DFT results

| Formula | Space group | Theory | Result |
|---|---|---|---|
| CsGdCoO3 | Cmcm | r²SCAN+U | first-neighbor distance r(Co–O) 1.92 Å; first-neighbor distance r(Gd–O) 2.33 Å; first-neighbor distance r(Cs–O) 3.18 Å |
| Y4AgAl | P4/mmm, no. 123 | DFT-r2SCAN | first-neighbor distance r(Y–Al) 3.14 Å; first-neighbor distance r(Y–Ag) 3.15 Å |
| ScAg2Ga | F-43m | DFT-r2SCAN | shortest Ag–Ag distance 2.84 Å; first-neighbor distance r(Sc–Ag) 2.84 Å; first-neighbor distance r(Sc–Ga) 2.84 Å |
| Li2SeO4 | R-3 | DFT-r2SCAN | first-neighbor distance r(Se–O) 1.64 Å; first-neighbor distance r(Li–O) 1.93 Å |